Relaxed structures from a DFT study of a free-standing 0.81 nm diameter [110] nanowire of Mo3Al (Pm-3n); 24 atoms per repeat

They can include metastable forms, forms that only their symmetry keeps from distorting, and reference structures, such as a clean host or a free molecule. Many lattices were held, and may come from another functional.

A wire (6 Al and 18 Mo atoms), relaxed in PBEsol:
24
Lattice="7.0005 0 0 0 18.7 0 0 -9.35 16.1947" pbc="T F F"
Mo 5.2 5.206 4.536
Al 3.449 3.224 5.482
Al 0.171 6.71 5.625
Mo 4.572 7.235 5.605
Mo 6.017 2.601 5.783
Mo 0.795 4.098 5.787
Mo 2.722 5.735 5.798
Mo 5.221 4.871 6.862
Mo 1.875 1.716 6.991
Mo 4.347 2.406 8.097
Al 6.951 3.087 8.097
Mo 2.682 4.143 8.097
Mo 0.679 5.713 8.097
Al 3.366 6.788 8.097
Mo 5.934 7.273 8.097
Mo 1.875 1.716 9.204
Mo 5.221 4.871 9.332
Mo 6.017 2.601 10.411
Mo 0.795 4.098 10.407
Mo 2.722 5.735 10.397
Al 0.171 6.71 10.569
Mo 4.572 7.236 10.589
Al 3.449 3.224 10.713
Mo 5.2 5.205 11.659

A wire (6 Al and 18 Mo atoms), relaxed in r2SCAN:
24
Lattice="7.0005 0 0 0 18.7 0 0 -9.35 16.1947" pbc="T F F"
Mo 5.199 5.21 4.506
Al 3.452 3.222 5.476
Al 0.158 6.713 5.608
Mo 4.555 7.259 5.573
Mo 6.025 2.575 5.774
Mo 0.792 4.089 5.768
Mo 2.716 5.75 5.776
Mo 5.226 4.885 6.849
Mo 1.881 1.679 6.985
Mo 4.35 2.4 8.097
Al 6.962 3.088 8.097
Mo 2.679 4.132 8.097
Mo 0.681 5.733 8.097
Al 3.385 6.776 8.097
Mo 5.941 7.305 8.097
Mo 1.881 1.679 9.209
Mo 5.226 4.885 9.346
Mo 6.025 2.575 10.42
Mo 0.792 4.089 10.427
Mo 2.717 5.75 10.419
Al 0.158 6.713 10.587
Mo 4.555 7.259 10.622
Al 3.452 3.221 10.718
Mo 5.199 5.21 11.688

A wire (6 Al and 18 Mo atoms, net moment 2.5 μB), relaxed in r2SCAN:
24
Lattice="7.0005 0 0 0 18.7 0 0 -9.35 16.1947" pbc="T F F"
Mo 5.17 5.217 4.503
Al 3.452 3.22 5.495
Al 0.152 6.705 5.593
Mo 4.554 7.265 5.574
Mo 6.031 2.564 5.777
Mo 0.793 4.084 5.768
Mo 2.713 5.752 5.776
Mo 5.229 4.887 6.849
Mo 1.873 1.674 6.993
Mo 4.378 2.398 8.097
Al 6.973 3.105 8.097
Mo 2.696 4.131 8.097
Mo 0.701 5.742 8.097
Al 3.382 6.787 8.097
Mo 5.943 7.301 8.097
Mo 1.873 1.674 9.201
Mo 5.229 4.887 9.345
Mo 6.031 2.564 10.417
Mo 0.793 4.084 10.427
Mo 2.713 5.752 10.418
Al 0.152 6.705 10.602
Mo 4.554 7.265 10.621
Al 3.452 3.22 10.7
Mo 5.17 5.217 11.691
